Calculated properties

r2SCAN meta-GGA predicts that Co at the (11-21)[1-100] symmetric tilt grain boundary in hcp Ru (substituting for Ru, 1.19 solute atoms per nm²) has a shortest Co–Ru interatomic distance of 2.51 Å, a Co solute Bader net charge of 0.25 e and an increase in normal expansion over the pure, solute-free grain boundary of -0.02 Å.

r2SCAN ΔSCF on r2SCAN+rVV10 geometries predicts that a Cl atom (in ClF, which has no bond to the surface; bonded to F) of reacted ClF3 (split into ClF (with no bond to the surface), CH3F (with CH3 from the slab, with no bond to the surface) and F (on Si)) on amorphous SiO2 with 4.1 Si-CH3 per nm² (coverage 0.69 per nm²) (remark: its lab check passed, but had no case like this; one small patch, and a learned potential made the glass; other products may be lower; less sure, as electrons probably drifted into a level that the hole pulls down; a charge-transfer final state, so the main line may lie higher) has a Cl 2p3/2 core ionization energy (relative to the vacuum level of the surface with no adsorbate, calibrated using one experimental peak) of 206.63 eV.

PBE0-D3(BJ)//ωB97X-D3(BJ) gives the gas-phase dissociative ionization e⁻ + GaMe3(PH3) → GaMe2(PH3) + CH3⁺ + 2 e⁻ (remark: not checked against measurements) a thermodynamic energy threshold E_thr at 0 K of 13.09 eV.

r2SCAN+rVV10//rev-vdW-DF2 predicts that an adlayer of CO on Mo/N-terminated β-Mo2N(001) (1.08 nm² cell) (remark: not checked against measurements; a forced packing, past saturation) has a mean adsorption energy per adsorbate at 15.7 per nm² (negative values mean binding) of -1.11 eV.

DFT (PBEsol) predicts that tetragonal (P42/nmc) ZrO2 with La on 3.12% of the cation sites, Gd on 3.12% of the cation sites and compensating vacancies on 1.56% of the O sites (stress-free, one quasi-random Zr30LaGdO63 cell) (remark: not checked against measurements) has a shortest axis of the pseudocubic unit cell of 5.097 Å, an intermediate pseudocubic lattice parameter of 5.101 Å and a pseudocubic long-axis length of 5.187 Å.

r2SCAN meta-GGA gives C at the coincidence interface of Rh(111) with Ti-terminated TiN(111) (one solute atom per 1.00 nm², matched at 16:13 surface cells, rotated by 13.9°, TiN strained by -0.4% and -0.4%) (remark: not checked against measurements; an idealized interface, with no sites tried inside the TiN) an E_seg,min (from a bulk Rh interstitial site, negative if bound) of -0.79 eV.

scalar-relativistic LDA gives an isolated system of one neutral chlorine atom and one neutral niobium atom (lowest electronic state found, head-on collision, by centre-of-mass energy) (remark: not checked against measurements) a turning-point distance for a collision energy of 1 eV of 1.665 Å, a turning-point distance for a collision energy of 3 eV of 1.609 Å, a turning-point distance for a collision energy of 10 eV of 1.479 Å, a turning-point distance for a collision energy of 30 eV of 1.289 Å, a turning-point distance for a collision energy of 100 eV of 1.029 Å and a turning-point distance for a collision energy of 300 eV of 0.791 Å.

DD-PBE0 on HSE06 geometries predicts that the C_Si defect in beta-Si3N4 (charge +1, spin 1/2, about Cs symmetry, nucleus: Si with 4 N at 1.73 Å, 1.73 Å from the atom with the most spin) (remark: the isotropic part lacks core polarization) has a Fermi-contact hyperfine coupling a for silicon-29 of 31.9 MHz and an A_dip(²⁹Si) (A∥ = A_iso + 2A_dip) of 0.52 MHz.

HSE06 (relaxed in HSE06) predicts that interstitial H in amorphous In-Ga-Zn oxide (In:Ga:Zn = 2:2:1) (mean over samples) (remark: a learned potential made the glass; not checked against measurements; the RPA puts such levels lower in energy) has a +1/-1 charge-state transition level measured downward from the CBM (each charge at its preferred site, non-hydride configurations excluded at -1) of -0.79 eV.

RPBE//rev-vdW-DF2 gives dissociation of adsorbed Ir(CH2CHCH) into Ir* and CH2CHCH* on Ir(111) (remark: this method puts whole depositions too far uphill) a reaction energy at infinite separation of the adsorbed species of 0.46 eV.

r2SCAN meta-GGA gives an H atom (of a hydroxyl; nearest O at 1.012 and 1.59 Å; its O has In at 2.20 Å (which has 5 O), In at 2.23 Å (6 O), In at 2.25 Å (6 O)) at an O vacancy holding two H (charge +2; as one H on metal and a hydroxyl; the missing O was bonded to 4 In; nearest metals In at 2.1 Å, In at 2.2 Å, In at 2.3 Å, In at 2.6 Å and In at 3.6 Å) in amorphous In-Ga oxide (In:Ga = 2:1) (remark: such values missed their lab check, which had only other elements; a learned potential made the glass) a ²H C_Q of 0.168 MHz and an asymmetry ηQ of the quadrupole coupling tensor of 0.09.

rev-vdW-DF2 predicts that C on Sb's site in free-standing monolayer antimonene (buckled honeycomb) (remark: such values missed their lab check) has a donor level (0/+) above Ev of -0.31 eV, a donor level (0/+) below Ec of 1.53 eV, an absolute (+1/0) transition level (vacuum level = 0) of -5.27 eV, an acceptor level (−/0) above Ev of 1.03 eV, an acceptor level (−/0) below Ec of 0.19 eV and an absolute (0/-1) transition level (vacuum level = 0) of -3.93 eV.

r2SCAN+rVV10 predicts that the Ga_Sb defect in rhombohedral Sb2Te3 has a Q_Bader(Ga), q = 0 of 0.63 e, a Q_Bader(Ga), q = -1 of 0.52 e and a Q_Bader(Ga), q = -2 of 0.41 e.

ωB97M-V/C-PCM//B3LYP-D4 with no outer waters and a literature proton hydration energy predicts that [Cd(H2O)7]²⁺ = [Cd(OH)(H2O)5]⁺ + H2O + H⁺ (aqueous) (remark: the same calculation in ωB97M-V/SMD missed its lab check) has an acid dissociation constant (pKa) at 25 °C of 6.6.

RPBE on r2SCAN geometries gives the Mo_Ta defect in TaTiN2 (space group #141) (an ordered alloy) (remark: not checked against measurements) a Mo impurity formation energy, referenced to bulk Mo and bulk Ta of 1.43 eV.

HSE06 on r2SCAN geometries predicts that an O atom (bonded to 2 In and 2 Zn at 1.86 to 2.35 Å) in amorphous mixed oxide of indium, gallium and zinc in the atomic proportions 3:1:2 (defect-free, quenched sample 3) (remark: such values missed their lab check; a learned potential made the glass) has a ¹⁷O QCC (C_Q) of -3.24 MHz.

r2SCAN meta-GGA gives a Bi_Si-C_Si pair in diamond cubic Si (space group #227) (charge 0, C3v symmetry, atom: the defect's C, with 3 Si and 1 Bi as neighbours) a largest principal self-force constant with all other atoms frozen of 17.7 eV/Å², an intermediate principal value of the onsite force-constant tensor Φii (all other atoms clamped) of 17.1 eV/Å² and a minimum principal value of the onsite force-constant tensor Φii (all other atoms clamped) of 4.75 eV/Å².

r2SCAN meta-GGA predicts that the Ni_Mo defect in AlMo3 (space group #223) has an Ω_rel (supercell size: 216 sites) of -3.3 Å3, a distance from the point-defect atom to the closest molybdenum atom of 2.49 Å and a QTAIM charge of the Ni defect atom of -0.64 e.

optB88-vdW//rev-vdW-DF2 predicts that the reaction Ti(CH3)2Cp2(g) + 2 SiCl4(g) + 8 H2(g) → TiSi2(s) + 6 C2H4(g) + 8 HCl(g) (remark: this method missed its lab check, putting depositions too far uphill) has an electronic contribution to the reaction energy of 7.44 eV, a Gibbs free energy of reaction at 200 °C and 1 bar partial pressure of each gas of 4.83 eV, a Gibbs free energy of reaction at 300 °C and 1 bar partial pressure of each gas of 4.19 eV and a Gibbs free energy of reaction at 400 °C and 1 bar partial pressure of each gas of 3.58 eV.

r2SCAN+rVV10 predicts that tetragonal (P42/nmc) HfO2 with Al on 3.12% of the cation sites and F on 1.56% of the anion sites (stress-free, one quasi-random Hf31AlO63F cell) (remark: this method missed its lab check; the tetragonal cell is distorted, and is tetragonal only on average; functionals disagree widely; the atoms moved further after the cell was relaxed, which leaves some stress) has a tr(ε^S)/3 (static, relative) of 28.2, a lowest principal clamped static permittivity ε^S of 17.7, an intermediate principal static κ at fixed strain of 33.1 and a highest principal static relative permittivity at constant strain of 33.9.

DFT (PBEsol) gives cation–anion codoped Pca2₁ ZrO2 (Gd on 3.12% of cation sites, F on 1.56% of anion sites) (stress-free, one quasi-random Zr31GdO63F cell, single domain, axis 1 the long one and 3 along the polarization as counted from fluorite) (remark: not checked against measurements) an elastic stiffness constant C11 of 358 GPa, an elastic stiffness constant C22 of 370 GPa, an elastic stiffness constant C33 of 358 GPa, an elastic stiffness constant C23 of 125 GPa, an elastic stiffness constant C13 of 111 GPa and an elastic stiffness constant C12 of 144 GPa.

r2SCAN meta-GGA gives interstitial B in a stack of orthorhombic Hf0.5Zr0.5O2 between TiN(111) electrodes with 5.6 more O per nm² (1.6 Å from the electrode's outer plane at interface 1, 6.3×10¹³ per cm²) (remark: one site in one model; the defect moves or rebonds away from this site) a Bader electron transfer from the defect to the electrode of -0.19, a closest-neighbor bond length of the B atom, to O of 1.49 Å and a Bader charge of the B atom of -0.98 e.

scalar-relativistic MP2 gives an isolated pair of neutral S and Hf atoms (lowest electronic state found, head-on collision, by centre-of-mass energy) (remark: not checked against measurements; lacks spin-orbit coupling, which matters here; less sure, as one determinant describes the pair poorly) a turning-point distance for a collision energy of 100 eV of 1.042 Å.

r2SCAN meta-GGA predicts that an O atom (bonded to 2 In and 2 Ga; 3.86 Å from the defect) at an O vacancy (charge 0; the missing O was bonded to 2 In, 1 Ga and 1 Zn; nearest metals Ga at 1.4 Å, Zn at 1.6 Å, In at 2.5 Å, In at 2.9 Å and Ga at 3.1 Å) in underdense amorphous InGaZnO4 of density 5.53 g/cm³ (remark: such values missed their lab check; a learned potential made the glass) has a ¹⁷O QCC (C_Q) of -2.63 MHz and an asymmetry ηQ of the quadrupole coupling tensor of 0.70.

PBE0-D3(BJ)//ωB97X-D3(BJ) predicts that the electron-induced heterolytic dissociation W(CO)(NO) → W(NO)⁻ + CO⁺ in the gas phase (remark: not checked against measurements; a ground state's spin is unsure) has a thermodynamic energy threshold E_thr at 0 K of 14.22 eV.

r2SCAN + transition-state theory with a kT/h prefactor predicts that threefold-coordinated Si atom bonded to two N and one O, close to the Si4O5N2/Si(001) interface (4.1 Å into the amorphous Si4O5N2 from interface 1, total charge 0, reaction: Si-H + H2O → Si-OH + H2) (remark: one path at one site in one model; an end point may not be fully relaxed; more than one step, with one saddle converged; not checked against measurements) has a log10 of the ZPE-corrected reverse rate constant in s⁻¹ at 125 °C of -14.5 and a log10 of the ZPE-corrected reverse rate constant in s⁻¹ at 400 °C of -3.0.

r2SCAN on HSE06 geometries gives the O_i defect in zincite (ZnO) (charge +1, spin 1/2, about C1 symmetry, nucleus: O with 4 Zn at 1.93 to 1.99 Å, 2.7 Å from the atom with the most spin) (remark: in a test radical the isotropic part was over 25% off the all-electron value) an isotropic part of the ¹⁷O hyperfine tensor of -4.69 MHz and an A_dip(¹⁷O) (A∥ = A_iso + 2A_dip) of -3.89 MHz.

r2SCAN-D4//ωB97X-D3(BJ) gives gaseous GaH3(NHMe2) (name: (dimethylamine)trihydridogallium) (remark: not checked against measurements) a vertical ionization energy of 9.53 eV and an AIE (cation is a loosely bound fragment complex) of 8.10 eV.

r2SCAN meta-GGA predicts that Re at the Σ9 (221)[1-10] symmetric tilt grain boundary in bcc Mo (most stable site, one solute atom per 0.89 nm²) has a minimum Re-Mo distance from the solute of 2.43 Å, a Bader partial charge of the Re impurity atom of -0.89 e and a Voronoi cell volume of the Re solute of 14.7 Å3.

B2GP-PLYP-D3(BJ)//ωB97X-D3(BJ) predicts that the dissociation of gaseous FeI(CO)3 into FeI(CO)2 and CO (remark: not checked against measurements; a ground state's spin is unsure) has a 0 K bond dissociation energy of 1.52 eV.

r2SCAN + Landauer transport gives the MnP-type NiSi(010) / C (7 atoms/nm²) / MnP-type NiSi(010) stack (listed from the bottom up, close-packed rows parallel) (remark: this method missed its lab check on sharp joins of pure metals; an idealized interface; a lower structure may exist) a specific resistance of 3.05 fΩ m², a mean electron reflectance of 62.9 % and a conductance per area from the Landauer formula of 0.2065 ×10¹⁵ S/m².

DD-r2SCAN predicts that a P_Ge-P_Si pair in zincblende SiGe (an ordered alloy, in its lowest form at each charge) (remark: not checked against measurements) has a donor level (0/+) above Ev of 0.49 eV, a pressure coefficient of ε(+1/0) − EV of 8 meV/GPa and a pressure derivative of the (+1/0) level depth below the conduction-band minimum of -25 meV/GPa.